Computed values

## triclinic Ni4Pt4Fe5 (P-1)
PBEsol results
density of states within about 0.4 eV of the Fermi energy: 1.072 states/eV per atom
spin polarization around the Fermi energy: -41.21 %
max. atomic spin moment m_s: 2.821 Bohr magnetons

## B2 iron monosilicide, Sn substitutional on Fe (Sn_{Fe}), Sn doping level: 25%
HSE06 results
density of states within about 0.4 eV of the Fermi energy: 0.234 states/eV per atom

## Pt2PdF9 (P321), neutral Pt vacancy, 36-atom cell
HSE06 results
remark: doubtful: the run may have ended in a false, metastable or unconverged electronic or spin state
density of states within about 0.4 eV of the Fermi energy: 0.232 states/eV per atom

## HfTa4VC4 (P2/m)
AM05 results
density of states within about 0.4 eV of the Fermi energy: 0.328 states/eV per atom

## hexagonal V4GeSiN2 (P-6m2), neutral He at an interstitial site (He_{i}), supercell size: 32 atoms
HISS results
remark: doubtful: the cells may be in different spin or electronic states, so their differences needn't come from the stated change
density of states within about 0.4 eV of the Fermi energy: 0.429 states/eV per atom

## cubic Cu4RhSc (F-43m), neutral antisite Sc on the Cu sublattice (Sc_{Cu}), supercell size: 24 atoms
r2SCAN results
density of states within about 0.4 eV of the Fermi energy: 0.544 states/eV per atom

## tetragonal V3Se2 (I4/mmm)
r2SCAN+D3(BJ) results
density of states within about 0.4 eV of the Fermi energy: 0.720 states/eV per atom

## tetragonal Ir2TiScLa (I-4m2), Hf substitutional on Sc (Hf_{Sc}), 1-in-5 replacement
AM05 results
remark: doubtful: the average over energy may be far from the value at the Fermi level itself, and can even change the other way
density of states within about 0.4 eV of the Fermi energy: 0.915 states/eV per atom